Computed values

compound & case & theory & remark & result \\
\hline
amorphous InGaZnO4 of low density (4.75 g/cm³) & O atom (bonded to 1 In, 1 Ga and 2 Zn; 3.31 Å from the defect) at interstitial H (charge -1; as H on metal; nearest metals Ga at 1.7 Å, In at 2.0 Å, In at 2.4 Å, In at 3.2 Å and Ga at 3.4 Å) & r2SCAN meta-GGA & not checked against measurements; a learned potential made the glass; usually not the lowest form at this charge; without the cell's charged background, about 0.2 eV higher per unit of positive charge; with the core hole its sign may differ & initial-state O 1s binding-energy shift (relative to its element's mean in the defect-free film) 0.12 eV; initial-state O 1s binding-energy shift (relative to the same atom without the defect) -0.09 eV \\
amorphous In-Ga-Zn oxide (In:Ga:Zn = 1:3:2) & O atom (bonded to 1 In, 1 Ga and 1 Zn; 3.67 Å from the defect) at an O vacancy (charge 0; the missing O was bonded to 1 In, 1 Ga and 1 Zn; nearest metals Ga at 1.4 Å, Zn at 1.6 Å, In at 2.4 Å, Ga at 3.1 Å and In at 3.4 Å) & r2SCAN meta-GGA & not checked against measurements; a learned potential made the glass; with the core hole its sign may differ & initial-state O 1s binding-energy shift (relative to its element's mean in the defect-free film) -0.26 eV; initial-state O 1s binding-energy shift (relative to the same atom without the defect) -0.07 eV \\
amorphous In-Ga-Zn oxide (In:Ga:Zn = 5:1:3) & O atom (bonded to 2 In and 2 Zn; 3.61 Å from the defect) at an O vacancy holding two H (charge +2; as one H on metal and a hydroxyl; the missing O was bonded to 3 In and 1 Zn; nearest metals In at 2.0 Å, In at 2.5 Å, In at 2.6 Å, Zn at 2.6 Å and In at 3.6 Å) & r2SCAN meta-GGA & not checked against measurements; a learned potential made the glass; without the cell's charged background, about 0.2 eV higher per unit of positive charge; with the core hole its sign may differ & initial-state O 1s binding-energy shift (relative to its element's mean in the defect-free film) -0.23 eV; initial-state O 1s binding-energy shift (relative to the same atom without the defect) 0.09 eV \\
amorphous phase of In-Ga-Zn-O with 2:1:1 cation stoichiometry & O atom (bonded to 3 In and 1 Zn; 3.48 Å from the defect) at an O vacancy holding one H (charge -1; as H on metal; the missing O was bonded to 2 In and 1 Ga; nearest metals Ga at 1.5 Å, In at 1.7 Å, In at 2.3 Å, Ga at 3.8 Å and In at 3.9 Å) & r2SCAN meta-GGA & not checked against measurements; a learned potential made the glass; metals trap two of the electrons, and in HSE06 such forms are almost never as stable as charge +1; without the cell's charged background, about 0.2 eV higher per unit of positive charge; with the core hole its sign may differ & initial-state O 1s binding-energy shift (relative to its element's mean in the defect-free film) 0.06 eV; initial-state O 1s binding-energy shift (relative to the same atom without the defect) -0.20 eV \\
amorphous phase of In-Ga-Zn-O with 2:1:2 cation stoichiometry & O atom (bonded to 4 In and 1 Zn; 3.86 Å from the defect) at an O vacancy (charge 0; the missing O was bonded to 2 Ga and 1 Zn; nearest metals Ga at 1.4 Å, Ga at 1.7 Å, Zn at 2.0 Å, Zn at 3.0 Å and In at 3.2 Å) & r2SCAN meta-GGA & not checked against measurements; a learned potential made the glass; with the core hole its sign may differ & initial-state O 1s binding-energy shift (relative to its element's mean in the defect-free film) -0.25 eV; initial-state O 1s binding-energy shift (relative to the same atom without the defect) -0.11 eV \\
amorphous In-Ga-Zn oxide (In:Ga:Zn = 5:1:6) & O atom (bonded to 4 In; 2.72 Å from the defect) at interstitial H (charge -1; as a hydroxyl; nearest metals Zn at 2.4 Å, In at 2.6 Å, In at 2.8 Å, In at 2.9 Å and In at 3.1 Å) & r2SCAN meta-GGA & not checked against measurements; a learned potential made the glass; metals trap two of the electrons, and in HSE06 such forms are almost never as stable as charge +1; includes a lasting rearrangement of the glass; without the cell's charged background, about 0.2 eV higher per unit of positive charge; with the core hole its sign may differ & initial-state O 1s binding-energy shift (relative to its element's mean in the defect-free film) -0.12 eV; initial-state O 1s binding-energy shift (relative to the same atom without the defect) -0.12 eV \\
amorphous HfO2 on amorphous InGaZnO4 & model's only O atom bonded to two Hf in the amorphous HfO2 in a stack & PBEsol on HSE06 geometries & atoms' shifts narrowly missed their lab check; one small model of the interface; the band offset between the layers probably has the wrong sign & initial-state O 1s binding-energy shift (relative to the mean line inside the amorphous InGaZnO4) -0.94 eV \\
a-InGaO (In:Ga = 3:1) & O atom (bonded to 3 In and 1 Ga; 2.94 Å from the defect) at an O vacancy holding two H (charge +2; as one H on metal and a hydroxyl; the missing O was bonded to 3 In; nearest metals In at 1.8 Å, In at 2.2 Å, In at 2.3 Å, In at 3.7 Å and In at 3.7 Å) & r2SCAN meta-GGA & not checked against measurements; a learned potential made the glass; without the cell's charged background, about 0.2 eV higher per unit of positive charge; with the core hole its sign may differ & initial-state O 1s binding-energy shift (relative to its element's mean in the defect-free film) 0.10 eV; initial-state O 1s binding-energy shift (relative to the same atom without the defect) 0.03 eV \\